Calculated properties

According to r²SCAN, a Ge dangling bond (backed by two Si and one Ge) with N in place of the Ge near the interface of SiO2 on relaxed Si0.5Ge0.5(001) (z = 0.9 Å into Si$_{0.5}$Ge$_{0.5}$, with z = 0 at interface 1) (remark: one site in one model; one charge is only metastable; the same calculation in HSE06 missed its lab check) has a 0/-1 CTL relative to the Si$_{0.5}$Ge$_{0.5}$ VBM of 0.76 eV, a 0/-2 CTL relative to the Si$_{0.5}$Ge$_{0.5}$ VBM of 0.76 eV and a -1/-2 CTL relative to the Si$_{0.5}$Ge$_{0.5}$ VBM of 0.75 eV.